First-principles data

crystal, symmetry, theory, result
Tl2Np3TeO12, P-1, r2SCAN+U, per-atom electron population of the occupied O(2p) states 4.6; occupied O 2p band center relative to the valence band maximum -3.04 eV
PdCr2Ta4Se12, C2/m, r2SCAN+rVV10, site-resolved magnetic moment (Cr) 2.71 μB